Computed values

We ran SevenNet-l3i5 (machine-learned potential) on TiSiO4 in P63mc, No. 186 and found that its min. optical phonon freq. at Γ (imag. as negative) is 16.19 cm⁻¹. When Mo2WTaSe8 in Pmm2, No. 25 is calculated with GFN1-xTB (tight binding), the min. optical phonon freq. at Γ (imag. as negative) is 17.70 cm⁻¹.